Calculated properties

RuPrGe (No. 129) was studied in PBEsol+SOC, where its magnetization M equals 0.74 Bohr magnetons per atom.